DFT results

| Crystal | Space group | Functional | Result |
|---|---|---|---|
| wollastonite (CaSiO<sub>3</sub>) | P-1 | a photodiode's simulation (drift-diffusion, with HSE06's gap and AMSET on r2SCAN's bands) | bandwidth-efficiency product (BEP) 0.00 GHz; QE (λ = 193 nm) 0.00 % |
| triclinic RbSb<sub>2</sub>Se<sub>4</sub> | P-1 | a photodiode's simulation (drift-diffusion, with HSE06's gap and AMSET on r2SCAN's bands) | bandwidth-efficiency product (BEP) 0.00 GHz; QE (λ = 780 nm) 0.00 % |
| hexagonal InGaO<sub>3</sub> | P6<sub>3</sub>/mmc | a photodiode's simulation (drift-diffusion, with HSE06's gap and AMSET on r2SCAN's bands) | bandwidth-efficiency product (BEP) 0.00 GHz; QE (λ = 355 nm) 0.00 % |
| hexagonal Ra<sub>3</sub>Sr<sub>3</sub>Sb<sub>2</sub>N<sub>2</sub> | P6<sub>3</sub>/mmc | a photodiode's simulation (drift-diffusion, with HSE06's gap and carriers and r2SCAN+rVV10's spectrum) | bandwidth-efficiency product (BEP) 0.00 GHz; QE (λ = 980 nm) 0.00 % |
| Sb2O3 | Fd-3m | a photodiode's simulation (drift-diffusion, with HSE06's gap and carriers and r2SCAN's spectrum) | bandwidth-efficiency product (BEP) 0.00 GHz; QE (λ = 980 nm) 0.00 % |
| trigonal SrPdTeO<sub>6</sub> | P312 | a photodiode's simulation (drift-diffusion, with HSE06's gap and AMSET on r2SCAN's bands) | bandwidth-efficiency product (BEP) 0.00 GHz; QE (λ = 355 nm) 0.00 % |
| Cd2Ge3O8 | C2/m | a photodiode's simulation (drift-diffusion, with HSE06's gap and AMSET on r2SCAN's bands) | bandwidth-efficiency product (BEP) 0.00 GHz; QE (λ = 355 nm) 0.00 % |
| orthorhombic perovskite SmScO<sub>3</sub> | - | a photodiode's simulation (drift-diffusion, with HSE06's gap and AMSET on r2SCAN's bands) | bandwidth-efficiency product (BEP) 0.00 GHz; QE (λ = 266 nm) 0.00 % |
| ErPO4 | I41/amd | a photodiode's simulation (drift-diffusion, with HSE06's gap and AMSET on r2SCAN's bands) | bandwidth-efficiency product (BEP) 0.00 GHz; QE (λ = 248 nm) 0.00 % |
| orthorhombic GeO<sub>2</sub> | Fdd2 | a photodiode's simulation (drift-diffusion, with HSE06's gap and AMSET on r2SCAN's bands) | bandwidth-efficiency product (BEP) 0.00 GHz; QE (λ = 248 nm) 0.00 % |
| cubic CoAsS | P2<sub>1</sub>3 | a photodiode's simulation (drift-diffusion, with HSE06's gap and AMSET on r2SCAN's bands) | bandwidth-efficiency product (BEP) 0.00 GHz; QE (λ = 670 nm) 0.00 % |
| cubic RhAsS | P2<sub>1</sub>3 | a photodiode's simulation (drift-diffusion, with HSE06's gap and AMSET on r2SCAN's bands) | bandwidth-efficiency product (BEP) 0.00 GHz; QE (λ = 670 nm) 0.00 % |
| rhombohedral MgHfO<sub>3</sub> | R3c | a photodiode's simulation (drift-diffusion, with HSE06's gap and AMSET on r2SCAN's bands) | bandwidth-efficiency product (BEP) 0.00 GHz; QE (λ = 213 nm) 0.00 % |
| rhombohedral Na<sub>2</sub>Sn(BO<sub>3</sub>)<sub>2</sub> | R-3 | a photodiode's simulation (drift-diffusion, with HSE06's gap and AMSET on r2SCAN's bands) | bandwidth-efficiency product (BEP) 0.00 GHz; QE (λ = 213 nm) 0.00 % |
| orthorhombic YAlO<sub>3</sub> | - | a photodiode's simulation (drift-diffusion, with HSE06's gap and AMSET on r2SCAN's bands) | bandwidth-efficiency product (BEP) 0.00 GHz; QE (λ = 213 nm) 0.00 % |
| NaInSe2 | R-3m | a photodiode's simulation (drift-diffusion, with HSE06's gap and carriers and r2SCAN+rVV10's spectrum) | bandwidth-efficiency product (BEP) 0.00 GHz; QE (λ = 980 nm) 0.00 % |
| hexagonal BaZn(BO<sub>3</sub>)F | P-6 | a photodiode's simulation (drift-diffusion, with HSE06's gap and AMSET on r2SCAN's bands) | bandwidth-efficiency product (BEP) 0.00 GHz; QE (λ = 430 nm) 0.00 % |
| larnite (Ca<sub>2</sub>SiO<sub>4</sub>) | - | a photodiode's simulation (drift-diffusion, with HSE06's gap and AMSET on r2SCAN's bands) | bandwidth-efficiency product (BEP) 0.00 GHz; QE (λ = 193 nm) 0.00 % |
| chalcopyrite MgSiAs2 | I-42d | a photodiode's simulation (drift-diffusion, with HSE06's gap and carriers and r2SCAN's spectrum) | bandwidth-efficiency product (BEP) 0.00 GHz; QE (λ = 940 nm) 0.00 % |
| hexagonal LuAl<sub>3</sub>C<sub>3</sub> | P6<sub>3</sub>/mmc | a photodiode's simulation (drift-diffusion, with HSE06's gap and AMSET on r2SCAN's bands) | bandwidth-efficiency product (BEP) 0.00 GHz; QE (λ = 670 nm) 0.00 % |
| CdP2 | Pna21 | a photodiode's simulation (drift-diffusion, with HSE06's gap and carriers and r2SCAN+rVV10's spectrum) | bandwidth-efficiency product (BEP) 0.00 GHz |
| tetragonal ordered Ge<sub>0.5</sub>Si<sub>0.5</sub>O<sub>2</sub> | I-4 | a photodiode's simulation (drift-diffusion, with HSE06's gap and AMSET on r2SCAN's bands) | bandwidth-efficiency product (BEP) 0.00 GHz; QE (λ = 193 nm) 0.00 % |
| monoclinic Mg<sub>3</sub>Al<sub>14</sub>O<sub>24</sub> | Cm | a photodiode's simulation (drift-diffusion, with HSE06's gap and AMSET on r2SCAN's bands) | bandwidth-efficiency product (BEP) 0.00 GHz; QE (λ = 193 nm) 0.00 % |
| wallisite TlPbCuAs2S5 | - | a photodiode's simulation (drift-diffusion, with HSE06's gap and AMSET on r2SCAN's bands) | bandwidth-efficiency product (BEP) 0.00 GHz |